First-principles data

Co1 Pt7 (Fm-3m), +2% biaxial strain in the (001) plane, other dimensions held; DFT-LDA; mean in-plane stress, positive in tension: 11.39 GPa
Cu2 Mn1 (Pnma); r2SCAN meta-GGA; net magnetic moment: 0.00 μB per atom
NiNa2CuO4 (P2/m); BEEF-vdW; net magnetic moment: 0.31 μB per atom
Hg1 S2 Te1 Zn2 (I-4m2); DFT (PBEsol); mean electron effective mass: 0.06 electron masses
Hf1 Pt1 Se8 Ti2 (P2/m), +3.6% shear strain between [100] and [010]; DFT-LDA; density of states within about 0.4 eV of the Fermi level: 0.364 states/eV per atom
Cd1 Ni3 (I4/mmm); RPA@PBEsol (remark: doubtful: it includes the strain energy of another functional's geometry); formation energy: 0.06 eV per atom
C16H22Se8 (P-1); DFT-LDA; calculated band gap: 0.27 eV
Li2ZnGeS4 (Ama2); BEEF-vdW; hole mass (harmonic mean over directions): 0.793 m_e